Simulation summary

- Ir-Co compound IrCo$_{5}$ [P-62m], Fe$_{Co}$ (next to 9 Co and 3 Ir), 1 out of 30: GGA-PBEsol energy of substitution 0.07 eV
- ruthenium tungsten oxide (RuWO$_{5}$) [Amm2], S$_{O}$ (next to 2 Ru and 1 W), 1 out of 20: HSE06 (remark: doubtful: the cells may differ in a second way, such as a distortion that only some of them made, so their differences needn't come from the stated change) energy of substitution 2.54 eV
- In$_{2}$Al$_{3}$P$_{3}$Sb$_{2}$ [R3m], Ge$_{In}$ (next to 1 P and 3 Sb), 1 out of 8: GGA-PBEsol energy of substitution 0.48 eV
- zirconium aluminum carbide (Zr$_{6}$AlC$_{4}$) [P2$_{1}$/m], Pb$_{Al}$, 1 out of 4: HSE06 energy of substitution 0.19 eV
- strontium palladium silicide (SrPdSi$_{3}$) [I4mm], As$_{Si}$ (5-fold site), 1 out of 27: optB88-vdW (remark: doubtful: it includes the strain energy of another functional's geometry) energy of substitution -0.25 eV
- Cu$_{2}$ZnGeTe$_{4}$ [I-4], Hf$_{Cu}$ (site 2 of 2), 1 out of 8: r²SCAN energy of substitution 0.31 eV
- TiNb$_{3}$C$_{2}$P$_{2}$ [P3m1], Bi$_{P}$ (next to 3 Nb and 3 Ti), 1 out of 8: BEEF-vdW (remark: doubtful: it includes the strain energy of another functional's geometry) energy of substitution 3.53 eV
- ordered Ta$_{0.1875}$Nb$_{0.8125}$ [Amm2], W$_{Ta}$ (next to 6 Nb and 2 Ta), 1 out of 6: r²SCAN+SOC (remark: doubtful: it includes the strain energy of another functional's geometry) energy of substitution -0.08 eV